Calculated properties

crystal	symmetry	case	method	remark	result
WTiMo2S8	P3m1	neutral S monovacancy (site 7 of 8), 36 atoms per supercell, pure elements as reference	MACE-MPA-0 (machine-learned potential)	doubtful: it includes the strain energy of another functional's geometry	defect formation enthalpy ΔHf 2.36 eV
Y3Ni2Zn	P4/mmm	(101) slab, 12.9 Å thick film	HSE06	-	theoretical band gap Eg 0.00 eV